DFT results

aqueous species HI, singlet by B3LYP-D4/C-PCM with no outer waters -> I-H bond distance (most positive H) 1.625 Å, ZPE 13.6 kJ/mol